monoclinic PbAgK2F6 (P21/c)
functional: DFT (r2SCAN)
mean Bader basin volume (K): 20.0 Å³
mean Bader basin volume (Ag): 17.1 Å³
mean Bader basin volume (Pb): 18.7 Å³
mean Bader basin volume (F): 16.6 Å³

triclinic C15H19AgBrN3O (P-1)
functional: r2SCAN+rVV10
hole mass (normal to the bc plane): 2.9 m_e
hole mass (along b): 28 m_e

Ba3Co(CN)3 (P63/m)
functional: DFT (r2SCAN)
mean Bader charge (Ba): 1.45 e
mean Bader charge (Co): 0.07 e
mean Bader charge (C): 0.21 e
mean Bader charge (N): -1.68 e

monoclinic C6H4Cl3CsN2O3 (P21/m)
functional: r2SCAN+rVV10
nearest neighbours (Cs–O): 3.09 Å

orthorhombic In2PtMg (Cmcm)
functional: DFT (r2SCAN)
states at the Fermi level: 0.35 per eV per atom

orthorhombic ZnAgCa (Imm2)
functional: DFT (r2SCAN)
energy of formation: -0.30 eV per atom

cubic InCo6Sc12 (Im-3)
functional: DFT (r2SCAN)
nearest neighbours (Co–Co): 2.14 Å
nearest neighbours (Sc–Co): 2.48 Å
nearest neighbours (Sc–In): 3.19 Å

Ta2RuPd6 (C2/m)
functional: DFT (r2SCAN)
reflectance (450 nm): 57 %
reflectance (550 nm): 57 %
reflectance (633 nm): 57 %
reflectance (650 nm): 58 %